First-principles data

InLaMgSc in #216; SG4 (remark: without LO-TO splitting); maximum zone-center phonon frequency (no LO-TO splitting): 215 1/cm
Sc6YGaO12 in R-3; HSEsol (remark: without LO-TO splitting); maximum zone-center phonon frequency (no LO-TO splitting): 671 1/cm
I6SnSr2 in #12, (001) plane strained biaxially by -1.5%; HSE06+D3(BJ) (remark: without LO-TO splitting); maximum zone-center phonon frequency (no LO-TO splitting): 154 1/cm
Pb5Se4Te in C2/m; DFT-PBEsol (remark: without LO-TO splitting); maximum zone-center phonon frequency (no LO-TO splitting): 134 1/cm
L12 Rh3V, -0.75% [111] uniaxial strain; DFT-HSE06 (remark: without LO-TO splitting); maximum zone-center phonon frequency (no LO-TO splitting): 253 1/cm
MnAuF6 in R-3; DFT-PBEsol (remark: without LO-TO splitting); maximum zone-center phonon frequency (no LO-TO splitting): 543 1/cm
Cr5Ti in #12, (010) plane strained biaxially by -2.4%; HSEsol (remark: without LO-TO splitting); maximum zone-center phonon frequency (no LO-TO splitting): 404 1/cm
KIF2 in P63/mmc, +3% biaxial strain in the (10-10) plane, other dimensions held; DFT-HSE06 (remark: without LO-TO splitting); maximum zone-center phonon frequency (no LO-TO splitting): 464 1/cm
CoGe2 in #58, cell parameters taken from IrGe2; DFT-HSE06 (remark: without LO-TO splitting); maximum zone-center phonon frequency (no LO-TO splitting): 313 1/cm
Ag2BaPd in #166; DFT-r2SCAN (remark: without LO-TO splitting); maximum zone-center phonon frequency (no LO-TO splitting): 168 1/cm
CdInTi10 in #12, -3% strain along the [100] axis, no transverse cell relaxation; DFT-r2SCAN (remark: without LO-TO splitting); maximum zone-center phonon frequency (no LO-TO splitting): 277 1/cm
Cu2MgS3SeSi in #8; DFT-PBEsol (remark: without LO-TO splitting); maximum zone-center phonon frequency (no LO-TO splitting): 489 1/cm